{"formula": "CoAlNO", "sg": "Pmc21", "xc": "MACE-MPA-0 (machine-learned potential)", "remark": "not the ground state", "lowest optical phonon at the zone centre (negative if imaginary) [cm⁻¹]": 75.19}
{"formula": "ZrBi2Sb", "sg": "Cmc21", "xc": "MACE-MPA-0 (machine-learned potential)", "lowest optical phonon at the zone centre (negative if imaginary) [cm⁻¹]": 43.82}
{"formula": "CdPdPtGe2", "sg": "I-4m2", "xc": "DFT (PBEsol)", "lowest optical phonon at the zone centre (negative if imaginary) [cm⁻¹]": -33.39}
{"formula": "Co2InAg3Au4", "sg": "Amm2", "xc": "SevenNet-l3i5 (machine-learned potential)", "remark": "not the ground state", "lowest optical phonon at the zone centre (negative if imaginary) [cm⁻¹]": -35.87}
{"formula": "Nb4V", "sg": "I4/m", "xc": "PET-OMat-S (machine-learned potential)", "lowest optical phonon at the zone centre (negative if imaginary) [cm⁻¹]": 119.7}
{"formula": "ordered MoSSe0.5Te0.5", "sg": "P3m1", "xc": "DFT (LDA)", "lowest optical phonon at the zone centre (negative if imaginary) [cm⁻¹]": 31.51}
{"formula": "SrLiSb", "sg": "P63/mmc", "xc": "hybrid DFT (HSE06)", "lowest optical phonon at the zone centre (negative if imaginary) [cm⁻¹]": 80.80}
{"formula": "Co2O3", "sg": "Ia-3", "case": "with the lattice vectors of Mn2O3", "xc": "SevenNet-0 (machine-learned potential)", "lowest optical phonon at the zone centre (negative if imaginary) [cm⁻¹]": -112.2}